First-principles data

* Li9NO3 (Pm-3m): r2SCAN hole mass (harmonic mean over directions) 1.671 m_e, median energy of the optical transitions 8.757 eV
* PbSnS<sub>2</sub> (Amm2, #38): rVV10 hole mass (harmonic mean over directions) 0.228 m_e
* Li<sub>3</sub>NbO<sub>4</sub> (P2/c, #13): mBJ (remark: doubtful) hole mass (harmonic mean over directions) 2.246 m_e
* MgZnSe2 (P3m1), +4.5% uniaxial strain along [0001], other dimensions held: vdW-DF-C09 hole mass (harmonic mean over directions) 0.376 m_e
* PbFBr (C2/m): r2SCAN+rVV10 hole mass (harmonic mean over directions) 1.064 m_e
* PbIn2SnO6 (R-3), at 1.5 GPa: GLLB-SC (remark: doubtful) hole mass (harmonic mean over directions) 1.575 m_e
* Zn<sub>3</sub>HgS<sub>3</sub>Se (Amm2, #38): PBEsol hole mass (harmonic mean over directions) 0.246 m_e, shear modulus (Hill average) 26.46 GPa, Young's modulus (Hill average) 70.51 GPa, Poisson's ratio (Hill average) 0.333, longitudinal speed of sound in a polycrystal 4.367 km/s
* Na2ZnMnCl6 (R3): PBEsol (remark: doubtful) hole mass (harmonic mean over directions) 1.310 m_e
* KAg<sub>2</sub>PCl<sub>6</sub> (R3, #146), +1% (0001) biaxial strain: WC (remark: doubtful) hole mass (harmonic mean over directions) 2.092 m_e
* C16H11N3 (P-1), at 1 GPa: rVV10 hole mass (harmonic mean over directions) 1.879 m_e
* skippenite (Bi<sub>2</sub>Se<sub>2</sub>Te) (R-3m, #166): rVV10 hole mass (harmonic mean over directions) 0.170 m_e
* cotunnite (PbCl2) (Pnma), +2.25% shear strain between [010] and [100]: mTASK hole mass (harmonic mean over directions) 2.051 m_e
* Na<sub>2</sub>MgH<sub>4</sub> (I4/mmm, #139): HSE06 (remark: doubtful) hole mass (harmonic mean over directions) 0.957 m_e
* C<sub>4</sub>H<sub>5</sub>ClN<sub>2</sub>O<sub>4</sub> (P2<sub>1</sub>/c, #14), at a pressure of 4.5 GPa: r2SCAN+rVV10 (remark: doubtful) hole mass (harmonic mean over directions) 5.592 m_e
* Ag2Se (Cmcm): OFR2 hole mass (harmonic mean over directions) 0.350 m_e; vs experimental value: Ag2Se (P212121): hole mass 0.54 m_e
* Th<sub>4</sub>N<sub>2</sub>As<sub>2</sub>SO (C222, #21): LAK hole mass (harmonic mean over directions) 0.348 m_e
* C6H18Cr2N12 (R-3): HSE06 (remark: doubtful) hole mass (harmonic mean over directions) 6.223 m_e
* CsTaAs<sub>2</sub>O<sub>8</sub> (C2/m, #12), -1% (010) biaxial strain: HSE06 (remark: doubtful) hole mass (harmonic mean over directions) 4.292 m_e
* MgInAlTe<sub>4</sub> (I-4, #82): mTASK hole mass (harmonic mean over directions) 0.422 m_e
* Mg2Hg3S4Se (I-4m2): TASK hole mass (harmonic mean over directions) 0.498 m_e
* C<sub>5</sub>H<sub>5</sub>ClIP (P2<sub>1</sub>/m, #11): r2SCAN+D3(BJ) (remark: doubtful) hole mass (harmonic mean over directions) 2.214 m_e
* Sr<sub>2</sub>SiCN<sub>4</sub> (C2/m, #12): PBEsol hole mass (harmonic mean over directions) 1.200 m_e, shear modulus (Hill average) 16.84 GPa, Young's modulus (Hill average) 44.73 GPa, Poisson's ratio (Hill average) 0.328, longitudinal speed of sound in a polycrystal 4.544 km/s
* GaAl<sub>3</sub>P<sub>3</sub>Sb (R3m, #160): TASK hole mass (harmonic mean over directions) 0.302 m_e
* AgNCO (P2<sub>1</sub>/m, #11): GLLB-SC (remark: doubtful) hole mass (harmonic mean over directions) 1.675 m_e
* ScNaV<sub>2</sub>O<sub>7</sub> (C2, #5): PBEsol (remark: doubtful) hole mass (harmonic mean over directions) 4.314 m_e
* AlCuS<sub>2</sub> (R-3m, #166), in the ScCuS<sub>2</sub> lattice: PBEsol hole mass (harmonic mean over directions) 0.823 m_e; vs experimental value: unstrained AlCuS2 (I-42d): hole mass 1.1 m_e (single crystal, heavy holes, topmost valence band V1, from exciton translation mass 1.0-1.3, exciton reflectivity analysis)
* BaSrSnS4 (I4mm): GLLB-SC hole mass (harmonic mean over directions) 1.111 m_e
* AlO (Imm2, #44), -3% (010) biaxial strain: r2SCAN hole mass (harmonic mean over directions) 1.226 m_e, energy relative to the unstrained cell 22.45 meV/atom, mean in-plane stress, positive in tension -8.298 GPa
* Mg3MoO6 (C2/m): LDA hole mass (harmonic mean over directions) 2.467 m_e
* SOI<sub>2</sub> (P2<sub>1</sub>/m, #11): rev-vdW-DF2 (remark: doubtful) hole mass (harmonic mean over directions) 1.494 m_e
* Al₈As₄GaInP₆ (Pm), (001) in-plane biaxial strain of -0.75%: WC hole mass (harmonic mean over directions) 0.287 m_e
* epsilon-TeI<sub>4</sub>, -1.2% (001) biaxial strain: rev-vdW-DF2 hole mass (harmonic mean over directions) 1.381 m_e, energy relative to the unstrained cell 1.049 meV/atom, mean in-plane stress, positive in tension -0.315 GPa